DFT results

[SevenNet-l3i5 (machine-learned potential)] orthorhombic TiZr2WN4 (Pmm2): E_f = -1.24 eV atom⁻¹
[PBEsol] orthorhombic Zn2Ag4Ge (Cmmm): E_f = 0.06 eV atom⁻¹
[PBEsol+SOC] rhombohedral SnMgSe3 (R-3): E_f = -0.65 eV atom⁻¹
[mBEEF] cubic IrCa2 (Fm-3m): E_f = -0.06 eV atom⁻¹